First-principles data

compound & symmetry & method & remark & net magnetization [μB/atom] \\
\hline
AlZr & R-3m & DFT (PBEsol) & - & 0.00 \\
SnPt2Li6 & R-3m & DFT (r2SCAN) & - & 0.00 \\
BaTiO3 & Amm2 & DFT (r2SCAN) & - & 0.00 \\
Nb3Y2Si4 & P21/c & DFT (r2SCAN) & - & 0.00 \\
MgNiFeO4 & C2/m & r²SCAN+U & the magnetic order is undecided & 0.71 \\
TcCl4 (technetium tetrachloride) & P2/c & r²SCAN+rVV10 & - & 0.00 \\
KNaTe5 & Cmcm & r²SCAN+rVV10 & - & 0.00 \\
Sn2Th3N & P4/mbm & DFT (r2SCAN) & - & 0.00 \\
FeCrScSi2 & P42/mmc & DFT (r2SCAN) & - & 0.80 \\
PaAlO4 & I41/amd & DFT (r2SCAN) & - & 0.00 \\
BaTi2Sb2 & I4/mmm & DFT (PBE) & - & 0.00 \\
PbIF7 & P-421m & DFT (PBE) & - & 0.00 \\
CuZrSi2 & P4/nmm & DFT (PBE) & - & 0.00 \\
LaSI (lanthanum sulfide iodide) & Pnma & DFT (PBE) & - & 0.00 \\
AcLiSiS4 & Ama2 & HSEsol & - & 0.00 \\
Sn3TiCs2O9 & P63/m & r²SCANh & - & 0.00 \\